Calculated properties

Calculations on TiCl4 adsorbed on a full inhibitor layer of butanethiol (bound by BuSH → C4H9S* + ½ H2; 5.7 per nm²) on Ru(0001) (clean surface) (1.57 nm² supercell) with r2SCAN+rVV10 yield a shortest Ti–H distance between the molecule and an inhibitor (Ti in the molecule, H in the inhibitor) of 2.90 Å, a Δz of the precursor's Ti from the undisturbed layer's top heavy atom, positive above it of 3.0 Å and a net Bader charge on the adsorbed molecule of -0.37 e.